Within HSE06, Ta2V3W (R-3m, No. 166) (-2% (11-20) biaxial strain) is found to have a computed band gap of 0.0 eV.
MnZr3O8 (R-3m) (on the lattice of MnRh3O8) was studied in HSE06, where its computed band gap equals 3.3 eV.